Computed values

When AsMg3N (Pnma) is calculated with PET-OMat-S (machine-learned potential), the lowest optical phonon at the zone centre (negative if imaginary) is -28.74 cm⁻¹.
We ran GLLB-SC on ordered Cd0.5Zn0.5Te (R3m) (+2% strain applied along the [11-20] axis) and found that its mean electron mass is 0.08 electron masses.
When ordered Hf0.25Zr0.25Ti0.5S2 (Pm) (-1.2% biaxial strain parallel to (001)) is calculated with PBEsol, the lattice constant a is 6.319 Å, the lattice constant b is 3.606 Å, the lattice constant c is 9.942 Å, the density is 4.786 g/cm³, the mean distance to the nearest neighbour is 2.457 Å and the shortest distance from S to its first shell of neighbours is 2.389 Å.
When Hf3ZrO8 (Pmm2) (+2.4% biaxial strain in the (100) plane) is calculated with PBE (remark: doubtful), the mean electron mass is 1.34 electron masses.
We ran PET-MAD-S 1.6+D3(BJ) (machine-learned potential) on a 2D form of ordered W0.5Mo0.5SSe (uniaxial strain of +1.6% parallel to the shortest primitive vector) (remark: without LO-TO splitting) and found that its top optical phonon is 396 cm⁻¹.
We ran PBE on Si2TaZr (Pmc2_1) and found that its volume is 16 Å³ per atom.
When Ag5I2N (R-3m) is calculated with PET-OMat-S (machine-learned potential), the volume is 23 Å³ per atom.
We ran SevenNet-l3i5 (machine-learned potential) on C2SiTa (P3m1) and found that its elastic constant C44 is 44.27 GPa, its Poisson's ratio (Hill average) is 0.352, its longitudinal speed of sound in a polycrystal is 6.054 km/s, its transverse speed of sound in a polycrystal is 2.890 km/s and its elastic Debye temperature is 418.9 K.
We ran PBE+D3(BJ) on ordered P2S1.5Se1.5 (Cm) (-2.4% biaxial strain parallel to (001)) and found that its longest distance from Se to its first shell of neighbours is 2.578 Å and its strain normal to the (001) plane is 1.161 %.
When Cd6S7Zn (I-4m2) (-3% biaxial strain parallel to (110)) is calculated with PET-OMat-S+D3(BJ) (machine-learned potential), the volume is 24 Å³ per atom.
We ran r²SCAN on O6Pb2RuTi (Fm-3m) (at the lattice parameters of Ba2TiRuO6) and found that its net moment is 0.2 μB per atom.
We ran r²SCAN on LiNbSe3 (R-3c) (at p = 2 GPa) and found that its theoretical band gap is 0.0 eV.